* Sc2Pd9Te (P4/mmm): r2SCAN meta-GGA states at Fermi level with spin-orbit coupling 0.52 per eV per atom
* La₃BiSe₂ (P3̄m1): r2SCAN+rVV10 states at Fermi level with spin-orbit coupling 0.46 per eV per atom
* Cu3Pd3Te8 (R-3m): r2SCAN+rVV10 states at Fermi level with spin-orbit coupling 0.62 per eV per atom
* Ni₅IrTe₁₂ (C2/m): r2SCAN+rVV10 states at Fermi level with spin-orbit coupling 0.45 per eV per atom
* Sc₂BiO (P4/nmm): r2SCAN meta-GGA states at Fermi level with spin-orbit coupling 0.47 per eV per atom
* Am₂Pd₂Zn (Immm): r2SCAN meta-GGA states at Fermi level with spin-orbit coupling 1.08 per eV per atom
* ThCoGa₄ (Cmcm): r2SCAN meta-GGA states at Fermi level with spin-orbit coupling 0.40 per eV per atom
* Ag₃Au₈Zn₂ (Cmmm): r2SCAN meta-GGA states at Fermi level with spin-orbit coupling 0.23 per eV per atom
* Sc₈SbAs₃Te₄ (R3̄m): r2SCAN meta-GGA states at Fermi level with spin-orbit coupling 0.47 per eV per atom
* Ca₆RhAu₅ (Immm): r2SCAN meta-GGA states at Fermi level with spin-orbit coupling 0.60 per eV per atom
* Y₃Rh₂Au₃ (P6̄2m): r2SCAN meta-GGA states at Fermi level with spin-orbit coupling 0.46 per eV per atom
* Bi₃Te₄ (Cmmm): r2SCAN+rVV10 states at Fermi level with spin-orbit coupling 0.35 per eV per atom